Calculated properties

Formula, Case, Method, Remark, Result
phosphorus-doped CdTe (F-43m) with a dopant concentration of 4.5×10²⁰ atoms/cm³ (3.12% of the tellurium replaced), "periodic array of neutral dopants, at the undoped r2SCAN+rVV10 lattice, no spin-orbit coupling", HSE06 on r2SCAN geometries, this method missed its lab check, "calculated hole-induced band gap change in the pristine host (jellium model, equal carrier density) 0.000 eV; shift of the absorption edge to higher energy in the dopant-free host with the same number of holes in jellium 0.265 eV; hole optical mass in the jellium-doped pure host at equal carrier density 0.591 m_0; unscreened plasma energy of the undoped host at the same hole concentration with a jellium background 1.03 eV"
"substitutionally C-doped InAlP2 (P-4m2, 1.56% of P sites, 3.4×10²⁰ cm⁻³)", "ordered alloy, periodic array of neutral dopants, at the undoped r2SCAN lattice, no spin-orbit coupling", TASK on r2SCAN geometries, the same calculation in HSE06 missed its lab check; the band edge that is followed isn't the host's outermost in this method, "calculated hole-induced band gap change in the pristine host (jellium model, equal carrier density) 0.016 eV"
crystalline SiGe (F-43m) containing 6.25 Be_Si impurities per hundred Si sites (1.5×10²¹ cm⁻³), "ordered alloy, periodic array of neutral dopants, at the undoped r2SCAN lattice, no spin-orbit coupling", LAK on r2SCAN geometries, the same calculation in HSE06 missed its lab check, "calculated hole-induced band gap change in the pristine host (jellium model, equal carrier density) 0.059 eV; hole optical mass in the jellium-doped pure host at equal carrier density 0.410 m_0; unscreened plasma energy of the undoped host at the same hole concentration with a jellium background 3.14 eV"
Te-site-doped 2H-MoTe2 (P63/mmc) with an atomic ratio Br/(Te + Br) of 1.56% (4.1×10²⁰ cm⁻³), "bulk layered crystal, periodic array of neutral dopants, at the undoped r2SCAN+rVV10 lattice, site symmetry 3m, no spin-orbit coupling", TASK on r2SCAN+rVV10 geometries, "the same calculation in HSE06 missed its lab check; another form is close in energy, and other methods may prefer it", calculated change in E_g on adding as many electrons to the undoped host in jellium -0.005 eV
BAs (F-43m) with Be on 6.25% of the B sites (2.3×10²¹ cm⁻³), "periodic array of neutral dopants, at the undoped r2SCAN lattice, no spin-orbit coupling", r2SCAN, the same calculation in HSE06 missed its lab check, "calculated hole-induced band gap change in the pristine host (jellium model, equal carrier density) 0.038 eV; hole optical mass in the jellium-doped pure host at equal carrier density 0.381 m_0; unscreened plasma energy of the undoped host at the same hole concentration with a jellium background 2.87 eV"
AlAs (F-43m) with C on 6.25% of the As sites (1.4×10²¹ cm⁻³), "periodic array of neutral dopants, at the undoped r2SCAN lattice, no spin-orbit coupling", LAK on r2SCAN geometries, the same calculation in HSE06 missed its lab check, "calculated hole-induced band gap change in the pristine host (jellium model, equal carrier density) 0.042 eV; hole optical mass in the jellium-doped pure host at equal carrier density 0.598 m_0; unscreened plasma energy of the undoped host at the same hole concentration with a jellium background 1.77 eV"
selenium-doped GaSb (F-43m) with a dopant concentration of 2.7×10²⁰ atoms/cm³ (1.56% of the antimony replaced), "periodic array of neutral dopants, at the undoped r2SCAN+rVV10 lattice, no spin-orbit coupling", LAK on r2SCAN geometries, the same calculation in HSE06 missed its lab check, calculated change in E_g on adding as many electrons to the undoped host in jellium -0.003 eV
crystalline ZnSe (F-43m) containing 6.25 Li_Zn impurities per hundred Zn sites (1.4×10²¹ cm⁻³), "periodic array of neutral dopants, at the undoped r2SCAN lattice, no spin-orbit coupling", r2SCAN, the same calculation in HSE06 missed its lab check, "calculated hole-induced band gap change in the pristine host (jellium model, equal carrier density) 0.037 eV; shift of the absorption edge to higher energy in the dopant-free host with the same number of holes in jellium 0.463 eV; hole optical mass in the jellium-doped pure host at equal carrier density 0.724 m_0; unscreened plasma energy of the undoped host at the same hole concentration with a jellium background 1.62 eV"
P-4m2 InAlP2 doped with 1.4×10²¹ cm⁻³ Cd (12.5% of the In sites), "ordered alloy, periodic array of neutral dopants, at the undoped r2SCAN lattice, no spin-orbit coupling", LAK on r2SCAN geometries, the same calculation in HSE06 missed its lab check, "calculated hole-induced band gap change in the pristine host (jellium model, equal carrier density) 0.048 eV; hole optical mass in the jellium-doped pure host at equal carrier density 0.740 m_0; unscreened plasma energy of the undoped host at the same hole concentration with a jellium background 1.59 eV"
2H-MoSe2 (P63/mmc) with Br on 2.08% of the Se sites (6.7×10²⁰ cm⁻³), "bulk layered crystal, periodic array of neutral dopants, at the undoped r2SCAN+rVV10 lattice, no spin-orbit coupling", LAK on r2SCAN+rVV10 geometries, the same calculation in HSE06 missed its lab check, calculated change in E_g on adding as many electrons to the undoped host in jellium 0.000 eV